Simulation summary

| Compound | Symmetry | System | Functional | Remark | Result |
|---|---|---|---|---|---|
| the gas-phase dissociative ionization e⁻ + Pt(OH)(dmap) → Pt(OH)⁺ + dmap + 2 e⁻ | - | dmap: 1-dimethylamino-2-propoxo | PBE0-D3(BJ)//ωB97X-D3(BJ) | not checked against measurements | thermochemical threshold energy at 0 K 13.10 eV |
| the reaction SiHCl3* → SiCl3* + H* on Co/Si-terminated CoSi(100) precovered with 20.5 Co per nm² | - | 1.17 nm² cell | harmonic transition-state theory on RPBE//rev-vdW-DF2 | it may split as it lands; the path may rise further; only an estimate, as no saddle converged; may be too fast, as any rise to the separated fragments isn't counted; further bonds break past the saddle; the reactant is unbound in this method, so this means little | log10 of the forward rate constant in s⁻¹ (200 °C) 2.8; log10 of the forward rate constant in s⁻¹ (300 °C) 4.4; log10 of the forward rate constant in s⁻¹ (400 °C) 5.5 |
| gaseous MoCl5(NiPr2) | - | name: pentachloro(diisopropylamido)molybdenum | G0W0@ωB97X-D3(BJ)//ωB97X-D3(BJ) | not checked against measurements; spin-contaminated | binding energy of occupied level 19 (counted from the highest, with levels of like energy grouped) 14.0 eV; binding energy of occupied level 20 (counted from the highest, with levels of like energy grouped) 14.3 eV; binding energy of occupied level 21 (counted from the highest, with levels of like energy grouped) 14.5 eV; binding energy of occupied level 22 (counted from the highest, with levels of like energy grouped) 14.7 eV; binding energy of occupied level 23 (counted from the highest, with levels of like energy grouped) 15.3 eV; binding energy of occupied level 24 (counted from the highest, with levels of like energy grouped) 15.6 eV |
| tetragonal polymorph of ZrO2 (P42/nmc) with 6.25% of its cation sites taken by Y and 3.12% by Mo | - | fully relaxed, single Zr29Y2MoO64 SQS | r2SCAN+rVV10 | not checked against measurements | Hill bulk modulus 183 GPa; Hill shear modulus 66 GPa |
| layered hexagonal AlN co-doped with 4.17 cat% B and 4.17 cat% Y, held flat | - | fully relaxed, single Al44B2Y2N48 SQS | HSE06 on r2SCAN+rVV10 geometries | not checked against measurements | highest filled level relative to the wurtzite phase's (aligned at the anions) 1.34 eV; lowest empty level relative to the wurtzite phase's (aligned at the anions) -0.02 eV |
| ZnInGaO4 | R3m, no. 160 | Sr_Zn, ordered structure, neutral charge state, defect concentration 1×10²⁰ cm⁻³ | PBEsol (partly with r2SCAN force constants) + T-matrix and Boltzmann transport | the same calculation in r2SCAN missed its lab check; the real, disordered material conducts heat much less well | mean phonon-defect scattering rate from the mass change alone (0.5 THz) 0.00069 ns⁻¹; mean phonon-defect scattering rate from the mass change alone (1 THz) 0.013 ns⁻¹; mean phonon-defect scattering rate from the mass change alone (1.5 THz) 0.084 ns⁻¹; mean phonon-defect scattering rate from the mass change alone (2 THz) 0.43 ns⁻¹; mean phonon-defect scattering rate from the mass change alone (3 THz) 7.1 ns⁻¹; mean phonon-defect scattering rate from the mass change alone (4 THz) 14 ns⁻¹ |
| gas-phase dissociative ionization e⁻ + Sc(NMe2)2(OH) → Sc(NMe2)2⁺ + OH + 2 e⁻ | - | - | PBE0-D3(BJ)//ωB97X-D3(BJ) | not checked against measurements | thermochemical threshold energy at 0 K 10.66 eV |
| gas-phase silylation Ni(CH2CHCH2)Cp + Si2Cl6 → Ni(SiCl3)Cp + SiCl3CH2CHCH2 | - | - | ωB97X-D3(BJ) | - | Ni-C distance (reacting bond in the first reactant) 1.94 Å; Ni-C Mayer bond order (reacting bond in the first reactant) 1.96; Hirshfeld charge on the Ni in the first reactant 0.10 e; Si-Si distance (reacting bond in the second reactant) 2.31 Å; Si-Si Mayer bond order (reacting bond in the second reactant) 0.90; Hirshfeld charge on the Si at the reaction site in the second reactant 0.24 e |